formula, symmetry, theory, remark, result
trigonal Pb2 S2 Se1 Sn1, No. 156, HSEsol, doubtful: the gap is so narrow that the bands may be inverted, average electron effective mass 0.13 m_e
L12 CrPd3, No. 221, HSEsol, not the ground state, computed energy gap 0.0 eV